DFT results

compound	symmetry	theory	remark	ratio of bulk to shear moduli (K/G)	P-wave velocity V_P [km/s]	speed of sound (transverse waves) [km/s]	average sound speed v_avg [km/s]	Debye temperature (Θ_D) [K]	minimum lattice thermal conductivity [W/(m·K)]
Al3AuGe2Zr3	P-62m	r2SCAN	metallic, and in good metals electrons carry most of the heat	2.96	5.12	2.47	2.78	316	0.82
TiO(SeO4)	C2/c	r2SCAN	-	1.53	5.54	3.28	3.63	458	1.2
La3SSe2	P-3m1	r²SCAN+rVV10	metallic, and in good metals electrons carry most of the heat	2.15	4.56	2.44	2.73	271	0.58
Cs2Cu2Se4Ti	P4_2/mcm	r²SCAN+rVV10	-	1.62	3.48	2.02	2.24	223	0.47